Relaxed structures from a DFT study of an O vacancy near the interface of amorphous Al2O3 on SnO(001)

They can include metastable forms and reference structures, such as a clean host or a free molecule. Learned potentials proposed many of the starting structures, and made any amorphous part.

A reaction's end (Al50HO122Sn48, charge +1), relaxed in r2SCAN+rVV10:
221
Lattice="10.7281 0 0 0 10.7281 0 0 0 28.4067" pbc="T T T"
Sn 9.948 4.708 1.648
Sn 7.14 7.351 1.65
Sn 7.088 1.939 1.683
Sn 1.753 2.01 1.718
Sn 4.526 4.593 1.67
Sn 9.691 10.102 1.663
Sn 1.815 7.417 1.855
Sn 4.291 9.976 1.899
O 8.549 3.341 2.699
O 0.306 0.721 2.827
O 5.905 5.926 2.813
O 3.217 6.004 2.795
O 8.589 6.03 2.779
O 5.702 8.604 2.839
O 0.338 8.781 2.808
O 5.659 0.56 2.859
O 5.862 3.241 2.924
O 3.185 3.316 2.901
O 0.491 3.403 2.929
O 0.555 6.094 2.906
O 8.394 8.716 2.863
O 2.967 0.641 2.976
O 8.328 0.682 2.955
O 3.022 8.662 3.14
Sn 7.248 4.636 3.94
Sn 9.771 2.044 3.989
Sn 1.859 4.674 4.031
Sn 4.516 7.24 4.047
Sn 9.797 7.389 3.978
Sn 7.059 10.004 4.028
Sn 4.442 1.971 4.062
Sn 1.593 10.089 4.083
Sn 1.775 1.906 6.5
Sn 7.135 1.88 6.494
Sn 4.559 4.551 6.497
Sn 9.921 4.591 6.482
Sn 7.178 7.25 6.49
Sn 1.814 7.271 6.493
Sn 4.388 9.916 6.501
Sn 9.746 9.951 6.496
O 5.725 0.517 7.612
O 0.364 0.569 7.61
O 3.193 3.22 7.624
O 8.56 3.232 7.581
O 3.224 5.904 7.603
O 8.587 5.918 7.618
O 0.387 8.615 7.598
O 5.758 8.567 7.608
O 3.039 0.539 7.67
O 8.401 0.554 7.697
O 5.875 3.202 7.709
O 0.504 3.252 7.693
O 0.549 5.934 7.671
O 5.911 5.884 7.664
O 3.082 8.582 7.726
O 8.444 8.594 7.697
Sn 4.46 1.862 8.791
Sn 9.82 1.895 8.774
Sn 1.878 4.577 8.779
Sn 7.249 4.556 8.777
Sn 4.5 7.226 8.783
Sn 9.862 7.257 8.781
Sn 1.707 9.935 8.785
Sn 7.071 9.919 8.791
Sn 1.805 1.759 11.223
Sn 9.955 4.408 11.197
Sn 4.651 4.476 11.236
Sn 1.918 7.182 11.226
Sn 9.748 9.889 11.244
Sn 7.141 1.789 11.297
Sn 7.147 7.19 11.255
Sn 4.403 9.851 11.32
O 0.353 0.461 12.344
O 3.264 3.109 12.28
O 3.295 5.814 12.335
O 8.646 5.803 12.307
O 0.395 8.492 12.323
O 5.722 0.466 12.45
O 0.56 3.121 12.432
O 8.604 3.123 12.365
O 0.617 5.813 12.369
O 5.785 8.52 12.423
O 8.392 0.428 12.474
O 3.03 0.456 12.486
O 5.919 3.151 12.525
O 5.976 5.826 12.457
O 3.091 8.492 12.542
O 8.469 8.462 12.53
Sn 9.905 7.118 13.302
Sn 1.981 4.425 13.449
Sn 4.457 1.818 13.614
Sn 9.864 1.805 13.584
Sn 7.297 4.475 13.584
Sn 4.521 7.136 13.625
Sn 1.698 9.862 13.601
Sn 7.079 9.852 13.623
O 10.56 4.509 15.59
Al 10.437 6.459 15.811
O 1.569 6.262 16.006
Al 1.484 4.533 16.418
O 3.075 8.877 16.541
O 0.1 8.128 16.574
O 2.754 3.524 16.892
O 9.003 5.952 16.905
Al 1.883 7.726 16.913
Al 9.661 4.304 17.093
O 0.755 1.58 17.182
O 9.005 0.003 17.464
Al 2.369 2.038 17.633
Al 9.909 9.186 17.601
O 8.82 2.88 17.692
Al 3.976 9.703 17.725
O 3.653 0.751 17.82
Al 9.948 1.45 17.89
O 5.96 3.816 17.855
O 0.42 4.675 18.011
O 8.352 8.422 17.963
O 5.814 9.459 18.172
Al 8.397 6.724 18.355
Al 7.202 2.842 18.538
O 4.293 7.104 18.505
Al 7.58 10.108 18.478
O 1.739 7.136 18.63
O 6.782 6.489 18.911
Al 5.709 7.886 19.036
O 7 1.117 19.069
O 0.146 9.361 19.051
Al 5.941 4.929 19.189
Al 0.551 5.888 19.33
O 3.025 9.583 19.317
O 2.354 2.084 19.537
Al 3.298 0.583 19.59
O 10.06 1.265 19.637
O 9.461 6.03 19.588
Al 3.291 6.271 19.636
Al 1.59 8.545 19.932
O 7.221 3.933 19.991
O 1.987 5.059 20.148
O 8.332 9.794 20.158
O 4.638 5.246 20.377
Al 10.191 10.297 20.45
Al 6.378 0.934 20.711
Al 2.141 3.378 20.747
O 5.842 8.462 20.743
O 4.575 0.739 20.764
O 0.505 7.151 20.765
O 2.975 7.447 21.01
Al 10.052 2.108 21.159
O 1.181 9.735 21.239
Al 9.435 6.411 21.393
O 0.683 3.076 21.628
H 8.933 7.999 21.611
Al 7.426 9.02 21.563
O 6.206 2.372 21.697
O 3.583 3.294 21.774
Al 7.291 3.885 21.806
O 8.912 3.168 21.945
Al 4.46 8.05 21.852
O 9.992 0.538 21.963
O 7.848 5.704 21.978
Al 4.539 1.913 22.131
Al 1.47 6.42 22.115
O 6.958 10.699 22.078
Al 4.356 4.964 22.219
O 10.614 5.509 22.444
O 5.022 6.619 22.654
Al 1.915 9.422 22.802
O 2.674 5.348 22.927
O 3.739 9.306 22.894
Al 10.162 3.881 23.101
O 5.953 4.425 23.135
O 7.059 8.277 23.128
Al 6.726 6.391 23.19
O 1.427 7.783 23.305
O 4.284 1.104 23.639
Al 7.371 0.643 23.658
Al 10.471 0.603 23.666
O 1.327 10.612 23.919
O 10.525 2.316 24.017
O 7.244 2.305 24.186
O 8.906 10.689 24.2
O 9.062 4.392 24.43
Al 4.56 9.995 24.373
O 3.936 3.654 24.725
Al 2.623 4.83 24.658
Al 5.801 3.387 24.782
O 6.342 10.42 24.807
O 7.092 6.655 24.898
Al 6.894 8.475 24.932
Al 1.387 7.422 25.022
Al 3.68 1.831 25.215
O 1.016 4.315 25.191
O 5.064 8.4 25.183
Al 8.327 2.984 25.54
O 2.841 6.427 25.456
O 10.604 6.722 25.542
Al 0.462 2.561 25.679
O 3.554 10.618 25.703
O 2.051 1.842 25.831
Al 10.018 5.041 25.79
O 1.379 8.902 25.873
Al 1.643 10.719 25.905
O 10.645 0.591 26.017
O 5.257 2.041 25.966
O 6.931 4.04 25.996
Al 9.049 10.597 25.993
O 8.403 8.875 26.089
Al 4.271 7.23 26.304
Al 7.008 5.736 26.408
Al 6.275 0.728 26.46
O 7.974 1.2 26.458
O 9.82 3.333 26.537
Al 9.524 7.563 26.747
O 8.708 5.982 26.924
O 5.484 6.252 27.014
O 3.389 8.242 27.451
Al 3.848 9.987 27.487
O 5.523 10.427 27.582
Al 1.559 8.665 27.677
O 2.079 10.391 27.756
O 10.616 8.169 27.943

A reaction's end (Al50HO122Sn48, charge +1), relaxed in r2SCAN+rVV10:
221
Lattice="10.7281 0 0 0 10.7281 0 0 0 28.4067" pbc="T T T"
Sn 1.735 2.023 1.73
Sn 7.073 1.963 1.686
Sn 4.51 4.609 1.678
Sn 9.938 4.725 1.662
Sn 7.136 7.373 1.657
Sn 9.685 10.118 1.677
Sn 1.804 7.429 1.862
Sn 4.278 9.992 1.891
O 8.532 3.364 2.71
O 0.291 0.734 2.849
O 5.896 5.948 2.812
O 3.208 6.016 2.812
O 8.581 6.052 2.79
O 5.696 8.626 2.84
O 0.332 8.793 2.821
O 5.643 0.583 2.855
O 3.166 3.326 2.907
O 5.845 3.263 2.933
O 0.475 3.416 2.943
O 0.545 6.106 2.922
O 8.387 8.737 2.877
O 2.953 0.652 2.98
O 8.314 0.702 2.953
O 3.016 8.675 3.146
Sn 7.232 4.658 3.947
Sn 9.752 2.062 4
Sn 1.847 4.687 4.044
Sn 9.789 7.407 3.993
Sn 7.043 10.026 4.029
Sn 4.427 1.984 4.065
Sn 4.509 7.26 4.052
Sn 1.588 10.1 4.095
Sn 1.756 1.925 6.512
Sn 7.116 1.911 6.505
Sn 4.545 4.57 6.509
Sn 9.908 4.62 6.495
Sn 1.804 7.29 6.507
Sn 7.168 7.281 6.502
Sn 4.373 9.935 6.513
Sn 9.732 9.981 6.508
O 5.706 0.544 7.62
O 0.344 0.594 7.631
O 3.176 3.236 7.635
O 8.541 3.268 7.593
O 3.214 5.92 7.619
O 8.577 5.953 7.633
O 0.377 8.64 7.604
O 5.747 8.593 7.624
O 3.02 0.555 7.681
O 8.383 0.59 7.707
O 5.858 3.228 7.73
O 0.486 3.277 7.705
O 5.901 5.91 7.67
O 0.539 5.959 7.689
O 3.071 8.598 7.743
O 8.432 8.63 7.713
Sn 4.442 1.882 8.803
Sn 9.801 1.927 8.787
Sn 1.864 4.596 8.793
Sn 7.234 4.588 8.79
Sn 4.491 7.245 8.797
Sn 9.851 7.288 8.794
Sn 1.692 9.955 8.798
Sn 7.055 9.951 8.803
Sn 1.784 1.785 11.235
Sn 9.938 4.456 11.216
Sn 1.912 7.199 11.25
Sn 7.117 1.833 11.318
Sn 4.633 4.494 11.262
Sn 7.135 7.227 11.277
Sn 4.384 9.864 11.343
Sn 9.726 9.935 11.257
O 3.243 3.119 12.302
O 8.636 5.861 12.329
O 0.384 8.532 12.319
O 0.326 0.499 12.363
O 0.539 3.157 12.438
O 8.582 3.176 12.379
O 3.282 5.821 12.366
O 0.606 5.85 12.402
O 3.005 0.468 12.495
O 5.698 0.492 12.465
O 8.366 0.479 12.495
O 5.966 5.852 12.465
O 5.776 8.55 12.459
O 5.895 3.176 12.567
O 3.078 8.503 12.575
O 8.457 8.522 12.554
Sn 9.896 7.173 13.318
Sn 1.959 4.441 13.475
Sn 4.432 1.836 13.632
Sn 9.844 1.853 13.6
Sn 7.281 4.516 13.612
Sn 1.674 9.888 13.611
Sn 7.061 9.896 13.637
Sn 4.512 7.15 13.657
O 10.514 4.57 15.598
Al 10.43 6.536 15.821
O 1.548 6.286 15.978
Al 1.438 4.564 16.437
O 3.13 8.816 16.431
O 0.145 8.196 16.621
O 8.996 6.075 16.903
Al 1.911 7.725 16.89
O 2.715 3.583 16.959
Al 9.604 4.415 17.101
O 0.749 1.613 17.162
O 9.034 0.109 17.337
Al 3.983 9.774 17.535
Al 2.352 2.066 17.643
Al 9.972 9.318 17.611
O 3.646 0.788 17.731
O 8.781 2.974 17.669
O 5.939 4.039 17.694
Al 9.917 1.566 17.836
O 8.41 8.567 17.943
O 0.38 4.738 18.012
O 5.752 9.422 17.977
Al 7.444 10.25 18.103
Al 7.076 2.974 18.42
Al 8.44 6.867 18.366
O 4.461 6.757 18.495
O 1.831 7.122 18.603
O 6.834 1.234 18.769
O 6.855 6.632 18.936
Al 5.657 7.921 19.009
Al 5.841 5.136 19.05
O 0.243 9.463 19.072
O 3.141 9.524 19.148
Al 0.561 5.928 19.349
Al 3.407 0.526 19.527
O 10.162 1.353 19.591
O 2.373 1.991 19.561
O 9.493 6.133 19.583
Al 3.318 6.171 19.659
O 7.117 4.032 19.877
Al 1.768 8.499 19.905
O 7.848 10.156 19.851
O 1.977 5.024 20.139
H 8.415 9.378 20.142
O 4.629 5.166 20.429
Al 0.085 10.57 20.427
Al 6.581 0.725 20.547
O 4.712 0.618 20.66
O 0.601 7.252 20.73
O 5.771 8.412 20.74
Al 2.176 3.335 20.759
O 3.06 7.444 20.95
Al 10.046 2.184 21.13
O 1.564 9.854 21.164
Al 9.27 6.608 21.361
O 6.375 2.223 21.545
O 0.679 3.138 21.61
Al 7.253 3.874 21.655
Al 7.364 8.797 21.687
O 3.636 3.16 21.757
O 10.174 0.574 21.893
O 8.893 3.215 21.877
Al 4.497 7.947 21.905
Al 4.703 1.803 22.01
O 7.778 5.706 21.963
Al 1.405 6.404 22.106
O 7.011 10.551 22.085
Al 4.332 4.849 22.223
O 10.512 5.606 22.369
O 4.953 6.492 22.739
Al 2.038 9.415 22.815
O 2.603 5.269 22.875
O 3.818 9.227 22.943
Al 10.117 3.951 23.04
O 5.965 4.296 23.069
Al 6.668 6.266 23.242
O 6.87 8.162 23.214
O 1.465 7.787 23.276
Al 7.386 0.575 23.62
O 4.397 1.063 23.568
Al 10.518 0.614 23.654
O 1.378 10.612 23.872
O 10.508 2.342 23.961
O 8.952 10.657 24.127
O 7.282 2.238 24.161
O 9.064 4.402 24.413
Al 4.637 9.946 24.383
Al 2.633 4.805 24.629
Al 5.835 3.316 24.731
O 3.96 3.639 24.668
O 6.393 10.365 24.823
O 7.076 6.563 24.941
Al 1.405 7.406 25
Al 6.88 8.387 25
Al 3.709 1.797 25.122
O 1.03 4.312 25.184
O 5.078 8.372 25.283
O 2.858 6.403 25.43
Al 8.358 2.944 25.495
O 10.62 6.704 25.528
Al 0.486 2.564 25.615
O 2.075 1.828 25.74
O 3.578 10.6 25.653
Al 10.028 5.02 25.78
O 1.398 8.891 25.839
O 10.667 0.572 25.92
O 5.269 1.999 25.916
Al 9.07 10.558 25.926
Al 1.673 10.71 25.852
O 6.948 3.975 25.971
O 8.422 8.832 26.061
Al 4.271 7.175 26.346
Al 6.303 0.705 26.443
O 8.01 1.154 26.435
Al 7.01 5.655 26.448
O 9.841 3.302 26.5
Al 9.538 7.531 26.739
O 8.725 5.946 26.93
O 5.483 6.185 27.058
Al 3.861 9.972 27.448
O 3.38 8.222 27.461
Al 1.562 8.673 27.649
O 5.527 10.43 27.576
O 2.096 10.396 27.704
O 10.626 8.169 27.919

A reaction's end (Al50HO122Sn48, charge +1), relaxed in HSE06+D3(BJ):
221
Lattice="10.7281 0 0 0 10.7281 0 0 0 28.4067" pbc="T T T"
Sn 7.109 1.939 1.71
Sn 1.759 2.034 1.745
Sn 4.551 4.618 1.691
Sn 9.959 4.706 1.679
Sn 7.164 7.346 1.679
Sn 9.703 10.099 1.706
Sn 1.82 7.459 1.863
Sn 4.296 10.004 1.899
O 8.567 3.33 2.728
O 0.313 0.74 2.845
O 5.93 5.936 2.848
O 8.616 6.017 2.813
O 3.239 6.053 2.785
O 5.702 8.619 2.82
O 5.659 0.569 2.874
O 5.884 3.248 2.936
O 3.206 3.354 2.913
O 0.581 6.117 2.904
O 8.399 8.7 2.9
O 0.347 8.796 2.853
O 2.977 0.674 2.985
O 8.335 0.668 2.979
O 0.509 3.423 2.966
O 3.03 8.705 3.139
Sn 9.785 2.047 4.013
Sn 7.264 4.634 3.964
Sn 1.881 4.709 4.034
Sn 4.527 7.27 4.041
Sn 9.818 7.385 4.003
Sn 7.056 10.001 4.037
Sn 4.455 1.992 4.067
Sn 1.615 10.113 4.098
Sn 1.784 1.933 6.517
Sn 7.147 1.895 6.509
Sn 4.582 4.578 6.511
Sn 9.945 4.604 6.501
Sn 1.839 7.298 6.51
Sn 7.203 7.263 6.507
Sn 4.399 9.941 6.515
Sn 9.759 9.964 6.514
O 5.729 0.537 7.626
O 0.368 0.59 7.615
O 8.577 3.241 7.588
O 3.212 3.253 7.626
O 3.257 5.937 7.612
O 8.62 5.926 7.63
O 0.406 8.637 7.61
O 5.777 8.587 7.603
O 3.043 0.572 7.677
O 8.407 0.563 7.703
O 5.894 3.222 7.714
O 0.522 3.273 7.716
O 5.943 5.904 7.678
O 0.582 5.955 7.674
O 3.101 8.613 7.741
O 8.461 8.602 7.712
Sn 4.471 1.889 8.789
Sn 9.831 1.909 8.776
Sn 1.903 4.603 8.781
Sn 7.271 4.569 8.779
Sn 4.527 7.253 8.784
Sn 9.889 7.27 8.785
Sn 7.083 9.932 8.79
Sn 1.721 9.961 8.787
Sn 1.813 1.795 11.227
Sn 9.985 4.434 11.216
Sn 4.664 4.507 11.244
Sn 7.154 1.814 11.283
Sn 1.949 7.199 11.25
Sn 7.192 7.214 11.268
Sn 4.419 9.874 11.308
Sn 9.768 9.898 11.256
O 0.356 0.482 12.342
O 3.273 3.142 12.282
O 8.699 5.824 12.334
O 0.423 8.509 12.343
O 5.725 0.493 12.43
O 8.618 3.139 12.35
O 0.657 5.839 12.395
O 3.33 5.838 12.361
O 6.019 5.851 12.449
O 5.819 8.551 12.401
O 8.394 0.442 12.454
O 3.035 0.485 12.467
O 0.576 3.145 12.452
O 5.933 3.175 12.513
O 3.123 8.523 12.545
O 8.504 8.472 12.565
Sn 9.947 7.138 13.324
Sn 2.002 4.445 13.476
Sn 4.471 1.843 13.59
Sn 9.871 1.825 13.569
Sn 7.316 4.49 13.575
Sn 4.562 7.169 13.621
Sn 1.727 9.892 13.592
Sn 7.089 9.882 13.605
O 10.555 4.53 15.635
Al 10.463 6.49 15.848
O 1.573 6.245 16.065
Al 1.439 4.525 16.527
O 3.159 8.806 16.508
O 0.163 8.167 16.646
O 8.993 6.018 16.903
Al 1.937 7.708 16.945
O 2.657 3.504 17.088
Al 9.598 4.362 17.099
O 0.639 1.619 17.272
O 8.963 0.024 17.442
O 8.686 2.955 17.619
Al 9.931 9.237 17.621
Al 3.94 9.788 17.665
Al 9.787 1.539 17.844
Al 2.243 2.018 17.83
O 5.861 3.923 17.781
O 8.37 8.471 17.899
O 3.43 0.704 17.976
O 0.332 4.712 18.065
O 5.751 9.405 18.081
Al 7.468 10.106 18.344
Al 8.387 6.792 18.352
Al 7.056 2.921 18.489
O 4.412 6.665 18.514
O 1.771 7.114 18.66
O 6.803 6.581 18.949
O 6.859 1.141 18.952
Al 5.584 7.86 18.995
Al 5.775 5.079 19.083
O 3.152 9.322 19.191
O 0.104 9.449 19.16
Al 0.524 5.935 19.36
O 9.756 1.365 19.599
O 9.461 6.143 19.601
O 2.18 1.964 19.7
Al 3.258 6.161 19.702
Al 2.985 0.294 19.849
O 7.102 4.01 19.914
Al 1.659 8.545 19.952
O 8.126 9.812 20.055
O 1.9 5.046 20.21
Al 9.819 10.408 20.26
O 4.575 5.141 20.461
Al 6.252 0.912 20.606
O 5.743 8.432 20.703
O 4.472 0.667 20.755
Al 2.07 3.346 20.805
O 0.526 7.284 20.779
O 2.998 7.388 21.024
Al 9.995 2.106 21.145
O 1.848 10.005 21.087
Al 9.364 6.461 21.388
H 8.854 8.063 21.54
Al 7.294 9.012 21.512
O 6.12 2.357 21.592
O 0.565 3.131 21.623
Al 7.207 3.88 21.699
O 10.119 0.447 21.83
O 8.82 3.138 21.902
O 3.482 3.242 21.853
O 7.817 5.705 21.947
Al 4.464 7.984 21.887
O 6.912 10.714 22.003
Al 4.481 1.866 22.086
Al 1.461 6.453 22.093
Al 4.31 4.904 22.256
O 10.574 5.564 22.381
O 4.991 6.558 22.695
Al 2.079 9.496 22.75
O 2.623 5.355 22.935
O 3.846 9.256 22.946
Al 10.11 3.898 23.001
O 5.946 4.385 23.097
O 6.983 8.262 23.074
Al 6.698 6.35 23.165
O 1.468 7.87 23.232
Al 7.338 0.65 23.582
Al 10.502 0.584 23.596
O 4.301 1.089 23.622
O 1.368 10.629 23.842
O 10.502 2.309 23.922
O 7.233 2.296 24.134
O 8.899 10.704 24.063
O 9.076 4.398 24.365
Al 4.607 9.99 24.392
Al 5.805 3.374 24.734
O 3.939 3.668 24.7
Al 2.621 4.842 24.657
O 7.109 6.65 24.849
O 6.372 10.416 24.77
Al 1.42 7.455 24.945
Al 6.906 8.459 24.885
Al 3.686 1.833 25.174
O 1.026 4.308 25.18
O 5.107 8.412 25.222
O 2.856 6.449 25.426
O 10.638 6.724 25.44
Al 8.336 2.988 25.456
Al 0.458 2.559 25.579
Al 10.043 5.037 25.718
O 3.568 10.627 25.68
O 2.044 1.836 25.76
O 1.408 8.914 25.82
Al 1.656 10.722 25.847
O 10.642 0.565 25.876
O 5.262 2.046 25.925
O 6.946 4.038 25.931
Al 9.039 10.594 25.861
O 8.438 8.869 25.984
Al 4.291 7.232 26.301
Al 6.286 0.738 26.423
O 7.989 1.183 26.388
Al 7.032 5.729 26.355
O 9.821 3.316 26.453
Al 9.566 7.561 26.651
O 8.745 5.985 26.841
O 5.513 6.241 26.977
O 3.399 8.25 27.437
Al 3.85 10.001 27.463
Al 1.57 8.674 27.624
O 5.516 10.467 27.557
O 2.078 10.401 27.706
O 10.642 8.149 27.862

A reaction's end (Al50HO122Sn48, charge +1), relaxed in HSE06+D3(BJ):
221
Lattice="10.7281 0 0 0 10.7281 0 0 0 28.4067" pbc="T T T"
Sn 7.099 1.936 1.728
Sn 4.54 4.611 1.71
Sn 9.947 4.708 1.7
Sn 7.161 7.343 1.701
Sn 9.701 10.099 1.726
Sn 1.749 2.031 1.762
Sn 1.819 7.459 1.88
Sn 4.297 9.993 1.907
O 8.552 3.332 2.749
O 3.231 6.045 2.808
O 8.607 6.017 2.842
O 5.707 8.61 2.848
O 5.655 0.561 2.893
O 0.307 0.742 2.871
O 3.19 3.347 2.935
O 5.922 5.928 2.862
O 0.574 6.12 2.92
O 8.402 8.701 2.921
O 0.35 8.798 2.874
O 2.972 0.667 2.994
O 8.331 0.669 2.997
O 5.869 3.242 2.957
O 0.494 3.425 2.984
O 3.032 8.697 3.163
Sn 9.775 2.049 4.031
Sn 7.251 4.631 3.983
Sn 9.816 7.387 4.023
Sn 4.443 1.982 4.081
Sn 1.87 4.708 4.051
Sn 4.521 7.264 4.061
Sn 7.053 9.999 4.055
Sn 1.616 10.112 4.115
Sn 1.773 1.939 6.531
Sn 7.135 1.9 6.524
Sn 4.566 4.577 6.526
Sn 9.93 4.614 6.516
Sn 1.828 7.304 6.525
Sn 7.192 7.268 6.521
Sn 4.392 9.941 6.53
Sn 9.752 9.974 6.528
O 5.72 0.538 7.643
O 0.359 0.601 7.635
O 3.196 3.254 7.649
O 8.562 3.252 7.605
O 3.243 5.937 7.629
O 0.399 8.648 7.626
O 5.769 8.587 7.625
O 3.034 0.573 7.69
O 8.399 0.574 7.72
O 5.879 3.222 7.734
O 0.507 3.284 7.729
O 5.928 5.905 7.689
O 8.606 5.937 7.652
O 0.567 5.966 7.691
O 8.453 8.613 7.725
O 3.092 8.615 7.761
Sn 4.46 1.889 8.805
Sn 9.819 1.921 8.79
Sn 1.888 4.609 8.797
Sn 7.255 4.575 8.793
Sn 4.516 7.252 8.799
Sn 9.877 7.282 8.8
Sn 7.075 9.939 8.805
Sn 1.713 9.968 8.801
Sn 1.803 1.81 11.238
Sn 9.961 4.46 11.224
Sn 7.138 1.829 11.3
Sn 4.649 4.511 11.265
Sn 1.935 7.218 11.261
Sn 7.171 7.226 11.278
Sn 4.409 9.88 11.323
Sn 9.756 9.928 11.261
O 3.254 3.153 12.32
O 0.41 8.538 12.344
O 0.345 0.512 12.352
O 5.717 0.498 12.443
O 8.601 3.166 12.363
O 3.307 5.841 12.381
O 0.638 5.867 12.409
O 8.679 5.851 12.35
O 5.806 8.557 12.423
O 3.027 0.493 12.474
O 8.385 0.469 12.474
O 0.561 3.175 12.451
O 5.917 3.18 12.54
O 5.999 5.857 12.46
O 3.11 8.529 12.565
O 8.489 8.502 12.562
Sn 9.928 7.173 13.326
Sn 1.976 4.465 13.472
Sn 4.46 1.845 13.614
Sn 9.858 1.85 13.579
Sn 7.301 4.508 13.591
Sn 4.546 7.179 13.64
Sn 1.713 9.911 13.602
Sn 7.079 9.897 13.616
O 10.494 4.591 15.571
Al 10.441 6.552 15.85
O 1.532 6.269 16.091
Al 1.412 4.514 16.408
O 3.14 8.81 16.479
O 0.156 8.223 16.653
O 2.627 3.499 16.986
Al 9.551 4.388 17.036
O 9.018 6.079 16.95
Al 1.917 7.733 16.959
O 0.629 1.609 17.262
O 8.951 0.068 17.375
O 8.648 2.986 17.555
Al 9.932 9.305 17.622
Al 3.952 9.811 17.601
O 5.832 3.981 17.741
Al 9.763 1.585 17.809
Al 2.24 2.033 17.782
O 3.448 0.73 17.914
O 0.313 4.633 18.002
O 8.383 8.533 17.962
O 5.742 9.407 18.017
Al 7.422 10.184 18.241
Al 7.001 2.939 18.437
Al 8.422 6.853 18.409
O 4.403 6.712 18.52
O 1.708 7.151 18.695
O 6.801 1.181 18.819
O 6.818 6.589 18.929
Al 5.606 7.886 18.99
Al 5.768 5.1 19.07
O 3.175 9.364 19.132
O 0.069 9.537 19.18
Al 0.53 5.835 19.251
O 9.716 1.435 19.567
O 9.556 6.21 19.641
O 2.241 2.014 19.655
Al 3.265 6.207 19.72
Al 3.08 0.352 19.81
O 7.073 4.012 19.882
Al 1.721 8.689 19.915
O 7.945 10.056 20.008
O 1.871 5.104 20.219
Al 9.705 10.474 20.241
O 4.549 5.145 20.446
Al 6.44 0.736 20.558
O 4.594 0.622 20.685
O 5.768 8.402 20.702
Al 2.126 3.361 20.802
O 0.614 7.61 20.891
O 3.01 7.411 21.036
Al 10.035 2.159 21.108
O 1.964 10.093 21.079
H 10.489 8.034 21.163
Al 9.119 6.494 21.425
O 6.278 2.228 21.539
Al 7.413 8.885 21.536
O 0.612 3.17 21.61
Al 7.201 3.811 21.666
O 10.124 0.498 21.788
O 3.563 3.183 21.807
O 8.868 3.198 21.857
Al 4.514 7.965 21.904
Al 4.614 1.811 22.017
O 7.698 5.619 21.965
Al 1.473 6.482 22.121
O 6.937 10.586 22.079
Al 4.306 4.852 22.248
O 10.535 5.659 22.28
O 4.948 6.502 22.725
Al 2.135 9.515 22.738
O 2.591 5.298 22.908
Al 10.133 3.949 22.966
O 3.89 9.242 22.954
O 5.904 4.277 23.064
O 6.929 8.184 23.102
Al 6.645 6.313 23.207
O 1.533 7.877 23.267
Al 10.517 0.599 23.548
Al 7.369 0.606 23.593
O 4.372 1.085 23.583
O 1.37 10.626 23.823
O 10.509 2.322 23.895
O 7.277 2.268 24.119
O 8.948 10.689 24.066
O 9.106 4.426 24.34
Al 4.657 9.973 24.387
Al 5.819 3.33 24.712
O 3.946 3.655 24.698
Al 2.633 4.826 24.655
O 6.41 10.386 24.801
O 7.095 6.606 24.878
Al 6.921 8.424 24.908
Al 1.45 7.459 24.971
Al 3.707 1.816 25.13
O 1.037 4.303 25.171
O 5.125 8.396 25.256
Al 8.363 2.982 25.422
O 2.88 6.433 25.427
O 10.667 6.718 25.457
Al 0.469 2.544 25.559
O 3.584 10.615 25.647
O 2.067 1.831 25.719
Al 10.063 5.032 25.715
Al 1.669 -0.001 25.832
O 1.408 8.923 25.832
O 10.667 0.586 25.9
O 5.281 2.018 25.901
O 6.963 4.015 25.905
Al 9.075 10.586 25.859
O 8.465 8.851 25.986
Al 4.309 7.209 26.323
Al 6.312 0.723 26.426
O 8.013 1.165 26.391
O 9.832 3.313 26.43
Al 7.04 5.693 26.382
Al 9.586 7.55 26.663
O 8.76 5.971 26.847
O 5.524 6.214 27.015
O 3.403 8.243 27.439
Al 3.865 9.995 27.432
Al 1.579 8.691 27.633
O 5.52 10.475 27.567
O 2.108 10.412 27.697
O 10.657 8.148 27.876
